DFT results

Compound  Space group  System  Functional  Formation enthalpy [eV per atom]
LaRu2Al10  Cmcm  -  r2SCAN  -0.56
InZr2Sc  I4/mmm, tetragonal  -  r2SCAN  -0.30
Ba2SrSn2O7  I4/mmm  -  r2SCAN  -2.54
Fe4NaAs12  Im-3, cubic  -  r2SCAN  -0.15
Ni2Er7Te2  Imm2, orthorhombic  -  r²SCAN+rVV10  -0.77
TaHfN  P4/nmm, tetragonal  -  r2SCAN  -1.23
Sr3GeBr2  C2/m, monoclinic  -  HSE06  -1.45
SnCd2GeP4  I-4, tetragonal  -  r²SCANh  -0.18
Tc2Si  I4/mmm, tetragonal  -  r2SCAN  -0.43
ReW3Ta6  P2_1/m, monoclinic  -  r2SCAN  -0.17
MnGaSn  I4/mmm  -  r2SCAN  -0.08
TcPr2  Pnma, orthorhombic  no spin  r2SCAN  0.22
ScHfN2  R-3m  -  r2SCAN  -2.13
Nb5HfC6  C2/m, monoclinic  -  r2SCAN  -0.72
Mg3SrSiN4  Cm, monoclinic  -  HSE06  -0.93
Ruddlesden-Popper Ba2PbO4  I4/mmm  -  r²SCAN0  -2.19
Sr3SiO5  P6_3mc, hexagonal  -  r2SCAN  -3.18
Ni5SnAs2  I4/mmm  -  r2SCAN  -0.05
Ti5MgO11  Pnma, orthorhombic  -  r2SCAN  -3.24
InCu2Ca  Fm-3m, cubic  -  r2SCAN  -0.14
Au3NaO4  P2_1/c, monoclinic  -  r²SCANh  -0.45
Sc4CaGe3O13  P6_3, hexagonal  -  r2SCAN  -2.88
Cs3VF8  P63mc  -  r²SCAN+U  -2.95
GaVTiN  P6_3mc, hexagonal  -  PBEsol  -1.12
MoNbSe4  P-6m2, hexagonal  -  optB86b-vdW  -0.77
MgLi2GeO4  Pmn2_1, orthorhombic  -  r2SCAN  -2.36
MgAg2SiSe4  I-42m, tetragonal  -  r2SCAN  -0.60
CsLaZnTe3  Cmcm  -  r2SCAN  -1.38
Sr3W2O9  C2/c  -  HSE06  -2.69
Mn2CaGe2  I4/mmm, tetragonal  -  r2SCAN  -0.52
CuHg2InSe4  Cm  -  HSE06  -0.43
Ta2Ba4O9  P-6, hexagonal  -  r²SCANh  -3.23